DFT results

WC predicts that Ni (space group I4/mmm) has a net spin moment of 0.58 Bohr magnetons per atom. Experiment gives Ni (fcc, Fm-3m) a saturation moment per atom of 0.604 μB (0 K).
DFT-PBE gives Al1 La2 Mn1 O6 (space group P4/mmm) (pressure: 8 GPa) (remark: doubtful) a net spin moment of 0.35 Bohr magnetons per atom.